At the PET-MAD-S 1.6 (machine-learned potential) level, TaNb3Ni2 (Amm2, no. 38) (remark: without LO-TO splitting) shows a highest optical phonon frequency at Γ of 255 cm⁻¹.
According to rVV10, HfSn2Se6 (C2/m, no. 12) has an average DOS within approximately ±0.2 eV of the Fermi level of 0.192 states/eV per atom, a modulus of rigidity (Hill average) of 16.51 GPa, a modulus of elasticity (Hill average) of 42.73 GPa and a Poisson's ratio (Voigt–Reuss–Hill average) of 0.294.
According to r²SCAN+D3(BJ), BaScGeF (P4/nmm, no. 129) ((110) biaxial strain, ε = +2%) has an atomic volume of 25.6 A^3/atom.
At the HSE06 level, Fe5Al4Si (P4/mmm, no. 123) ((110) biaxial strain, ε = -3%) (remark: doubtful: the cell isn't fully relaxed) shows an average DOS within approximately ±0.2 eV of the Fermi level of 0.167 states/eV per atom, a spin polarisation near the Fermi level of -8.07 %, a largest single-site spin moment (m_max) of 2.635 Bohr magnetons, a strain energy E_s of 65.08 meV/atom and a mean in-plane stress (negative in compression) of -9.749 GPa.
At the vdW-DF3-opt2 level, SrCd2F6 (P-31m, no. 162) shows a stiffness matrix element C13 of 51.68 GPa, a stiffness matrix element C33 of 50.94 GPa, a stiffness matrix element C44 of 30.10 GPa, a Poisson's ratio (Voigt–Reuss–Hill average) of 0.356, an aggregate compressional wave velocity V_P of 4.170 km/s and a v_t (polycrystal) of 1.974 km/s.
According to LDA, TiSi4TaC6 (P3m1, no. 156) has a calculated band gap of 0.00 eV.
At the r2SCAN level, Mg4SiGeO8 (P3m1, no. 156) shows an atomic volume of 10.7 A^3/atom.
At the HSE06 level, LaZnInGa2 (Imm2, no. 44) shows a calculated band gap of 0.00 eV.
At the SG4 level, NiB4 (R-3m, no. 166) shows a min. optical phonon freq. at Γ (imag. as negative) of 292.8 cm⁻¹.
At the MACE-MPA-0+D3(BJ) (machine-learned potential) level, K2OsO2BrCl3 (Fmm2, no. 42) shows an atomic volume of 26.0 A^3/atom.
According to rVV10, HfZrS3Te (P3m1, no. 156) has an atomic volume of 24.9 A^3/atom.
At the PBEsol level, Cs2MgI2Cl2 (I4/mmm, no. 139) shows a min. optical phonon freq. at Γ (imag. as negative) of 35.61 cm⁻¹, an ε_∞ (isotropic average) of 3.284, a long-wavelength refractive index n_∞ averaged over polarisation directions of 1.812 and an optical birefringence (extraordinary minus ordinary) of 0.012.
At the r2SCAN level, CaLi2 (Fd-3m) shows an average DOS within approximately ±0.2 eV of the Fermi level of 0.706 states/eV per atom, an intraband plasma frequency ω_p (isotropic average) of 5.614 eV and an orientationally averaged ρλ figure of merit of 11.25 10⁻¹⁶ Ω m².
According to LDA, La2MnFeO6 (R-3, no. 148) has an average DOS within approximately ±0.2 eV of the Fermi level of 0.328 states/eV per atom, a spin polarisation near the Fermi level of -99.59 % and a largest single-site spin moment (m_max) of 3.575 Bohr magnetons.
According to HSE06, zinc germanate (Cmmm, no. 65) (fixed Zn2SnO4 cell) has a calculated lowest direct bandgap of 2.299 eV. In experiments on unstrained Zn2GeO4 (R-3), the band gap is 4.68 eV.
At the rVV10 level, SbI3Br2Cl6 (P-1, no. 2) (P = 4.5 GPa) shows a calculated band gap of 0.39 eV.
At the MS0 level, CuPO2 (I-42d) shows a ΔH_f of -0.29 eV per atom.
According to HISS, Y3AgZn2 (P4/mmm, no. 123) has an average DOS within approximately ±0.2 eV of the Fermi level of 0.607 states/eV per atom.
At the OFR2 level, Mo6PtGa (Pm-3, no. 200) shows a calculated band gap of 0.00 eV.
At the MN15 level, InGaBP3 (P3m1, no. 156) ((0001) biaxial strain, ε = -0.5%) shows a calculated band gap of 2.57 eV.
According to LDA, Ga2AlBN4 (P-42m, no. 111) has a min. optical phonon freq. at Γ (imag. as negative) of 202.6 cm⁻¹.
At the r2SCAN level, Li2SnGeSe3S (Cm) (+0.8% biaxial strain in the (100) plane) shows an atomic volume of 24.4 A^3/atom.
According to optB88-vdW, Lu2ZrIn (P4/mmm, no. 123) has a ΔH_f of -0.22 eV per atom.
According to HISS, Pt4Cu (I4/m, no. 87) (remark: without LO-TO splitting) has a highest optical phonon frequency at Γ of 193 cm⁻¹.